{"formula": "CrMnPd6", "sg": "P4/mmm", "case": "on the lattice of CrMnNi6", "xc": "GAM", "density of states within about 0.2 eV of the Fermi level [states/eV per atom]": 0.913, "spin polarisation near the Fermi level [%]": 47.95, "largest spin moment on one atom [μB]": 3.532}
{"formula": "CoCu5", "sg": "P2/m", "xc": "optB88-vdW+SOC", "density of states within about 0.2 eV of the Fermi level [states/eV per atom]": 0.524, "largest spin moment on one atom [μB]": 1.234, "largest orbital moment on one atom, in size [μB]": 0.067}
{"formula": "lanthanum palladium arsenide La2PdAs2", "sg": "P63/mmc", "case": "under an applied pressure of 0.5 GPa", "xc": "r2SCAN", "density of states within about 0.2 eV of the Fermi level [states/eV per atom]": 0.177}
{"formula": "Nb3Al4", "sg": "Immm", "xc": "WC", "density of states within about 0.2 eV of the Fermi level [states/eV per atom]": 0.531}
{"formula": "gold silver germanide Au4Ag4Ge", "sg": "I4/mmm", "xc": "OFR2", "density of states within about 0.2 eV of the Fermi level [states/eV per atom]": 0.293}
{"formula": "intermetallic LaFe2Sn", "sg": "P63/mmc", "xc": "HSE06", "density of states within about 0.2 eV of the Fermi level [states/eV per atom]": 0.354, "spin polarisation near the Fermi level [%]": -37.29, "largest spin moment on one atom [μB]": 2.827}
{"formula": "Ti8Cr", "sg": "I4/mmm", "xc": "HSE06", "density of states within about 0.2 eV of the Fermi level [states/eV per atom]": 1.164}
{"formula": "hafnium tin telluride HfSn2Te6", "sg": "C2/m", "xc": "MS1", "remark": "doubtful", "density of states within about 0.2 eV of the Fermi level [states/eV per atom]": 0.477}
{"formula": "Br4Cs2I2Nb", "sg": "I4/mmm", "xc": "r2SCAN", "remark": "doubtful: a missing or small moment may come from starting with too little spin, or none", "density of states within about 0.2 eV of the Fermi level [states/eV per atom]": 1.169}
{"formula": "GeP3Zr2", "sg": "P-4m2", "xc": "N12-SX", "density of states within about 0.2 eV of the Fermi level [states/eV per atom]": 0.224}
{"formula": "strontium zirconium antimonide SrZrSb", "sg": "I4/mmm", "case": "+3.6% biaxial strain parallel to (001), zero out-of-plane strain", "xc": "PBEsol", "density of states within about 0.2 eV of the Fermi level [states/eV per atom]": 1.015, "energy relative to the unstrained cell [meV/atom]": 26.20, "mean in-plane stress, positive in tension [GPa]": 3.778}
{"formula": "intermetallic W4Ir2PtAg", "sg": "Pmm2", "xc": "r2SCAN-L", "density of states within about 0.2 eV of the Fermi level [states/eV per atom]": 0.524}
{"formula": "CaMgAl4", "sg": "F-43m", "xc": "OFR2", "density of states within about 0.2 eV of the Fermi level [states/eV per atom]": 0.422}
{"formula": "aluminum bismuth sulfide AlBiS", "sg": "Cmc21", "case": "biaxially strained by -3% in the (001) plane", "xc": "HSE06", "density of states within about 0.2 eV of the Fermi level [states/eV per atom]": 0.128}
{"formula": "intermetallic Co4NiPt3", "sg": "Cm", "case": "lattice fixed to that of Co4PdPt3", "xc": "PBEsol", "density of states within about 0.2 eV of the Fermi level [states/eV per atom]": 1.008, "spin polarisation near the Fermi level [%]": -69.05, "largest spin moment on one atom [μB]": 1.889}
{"formula": "PtPd3Ni2Si3", "sg": "Amm2", "xc": "r2SCAN", "density of states within about 0.2 eV of the Fermi level [states/eV per atom]": 0.229}
{"formula": "palladium germanide Pd2Ge", "sg": "P63/mmc", "case": "lattice fixed to that of Pd2Sn", "xc": "HSE06", "density of states within about 0.2 eV of the Fermi level [states/eV per atom]": 0.416}
{"formula": "cesium potassium titanium fluoride Cs2KTiF6", "sg": "Fm-3m", "case": "-2.25% biaxial strain parallel to (111), zero out-of-plane strain", "xc": "r2SCAN", "remark": "doubtful: the cells may be in different spin or electronic states, so their differences needn't come from the stated change", "density of states within about 0.2 eV of the Fermi level [states/eV per atom]": 0.557, "energy relative to the unstrained cell [meV/atom]": -1.901}
{"formula": "intermetallic Cu6Sn", "sg": "R-3m", "case": "lattice fixed to that of Cu6Ge", "xc": "PBEsol", "density of states within about 0.2 eV of the Fermi level [states/eV per atom]": 0.277}
{"formula": "bcc elemental tin", "case": "under an applied pressure of 3 GPa", "xc": "mBEEF", "density of states within about 0.2 eV of the Fermi level [states/eV per atom]": 0.520, "mean Fermi velocity [10⁵ m/s]": 16.39}
{"formula": "gadolinium platinum germanide GdPt3Ge", "sg": "P4mm", "case": "lattice fixed to that of ScPt3Ge", "xc": "PBEsol+SOC", "density of states within about 0.2 eV of the Fermi level [states/eV per atom]": 0.461, "largest spin moment on one atom [μB]": 6.725, "largest orbital moment on one atom, in size [μB]": 0.062}
{"formula": "Ba2PtNiSb2", "sg": "P-6m2", "xc": "rev-vdW-DF2", "density of states within about 0.2 eV of the Fermi level [states/eV per atom]": 0.927, "spin polarisation near the Fermi level [%]": -9.87, "largest spin moment on one atom [μB]": 0.144}
{"formula": "hafnium molybdenum nitride HfMo2N2", "sg": "Immm", "xc": "HSE06", "density of states within about 0.2 eV of the Fermi level [states/eV per atom]": 0.328}
{"formula": "intermetallic Ti3Mo2Cu", "sg": "P4/mmm", "xc": "rev-vdW-DF2", "density of states within about 0.2 eV of the Fermi level [states/eV per atom]": 1.090}